{"formula": "substitutional Cu on the Si sublattice at the Σ5 (310)/[001] STGB in fluorite NiSi2", "case": "substituting on the most compressed Si site, one solute atom per 0.92 nm²", "xc": "r²SCAN", "remark": "not checked against measurements", "segregation energy from a substitutional site in bulk NiSi2 (negative if bound) [eV]": 0.74}